First-principles data

1. silver-doped ZrO₂, antipolar orthorhombic phase (Pbca), 6.25% of cation sites doped, 4.69% of oxygen sites vacant as compensation, no applied stress, one SQS realization with cell contents Zr₃₀Ag₂O₆₁: r2SCAN+rVV10 effective coordination number of Ag 5.2, average bond length of Ag 2.429 Å, effective coordination number of Zr 6.5, average bond length of Zr 2.136 Å, effective coordination number of O 3.3, average bond length of O 2.138 Å
2. HfO₂ in the tetragonal P42/nmc structure with Ag replacing 6.25% of the cations, charge-balanced by vacancies on 4.69% of the O sites, no applied stress, one SQS realization with cell contents Hf₃₀Ag₂O₆₁: r2SCAN+rVV10 (remark: the tetragonal cell is distorted, and is tetragonal only on average) effective coordination number of Ag 6.4, average bond length of Ag 2.479 Å, effective coordination number of Hf 6.6, average bond length of Hf 2.128 Å, effective coordination number of O 3.4, average bond length of O 2.136 Å